With PBEsol on HSE06 geometries, we obtain for a complex of interstitial nitrogen and iron substituting for gallium in GaN (charge 0, spin 2, about Cs symmetry, nucleus: Ga with 4 N at 1.94 to 1.96 Å, 3.18 Å from the atom with the most spin) (remark: the isotropic part lacks core polarization) an isotropic hf interaction constant a of ⁶⁹Ga of 1.29 MHz and an axial hyperfine coupling constant b of ⁶⁹Ga (with A∥ = a + 2b) of 0.69 MHz.
Calculations on a complex of zinc substituting for gallium and tin substituting for gallium in β-Ga₂O₃ in C2/m, No. 12 (charge +1, spin 1/2, on the Ga site with 4 O at a mean 1.84 Å and the Ga site with 6 O at a mean 2.00 Å, about Cs symmetry, nucleus: Ga with 6 O at 1.92 to 2.08 Å, 2.05 Å from the atom with the most spin, mean of 2 alike) with HSE06 hybrid DFT (remark: the isotropic part lacks core polarization) yield an isotropic hf interaction constant a of ⁶⁹Ga of -50.4 MHz and an axial hyperfine coupling constant b of ⁶⁹Ga (with A∥ = a + 2b) of -0.62 MHz.